{"formula": "CCHCHCHC adsorbed on Ir(211)", "xc": "rev-vdW-DF2", "shortest bond from adsorbate C to surface Ir [Å]": 2.04, "longest C-C bond length within the adsorbate [Å]": 1.47, "longest C-H bond length within the adsorbate [Å]": 1.10}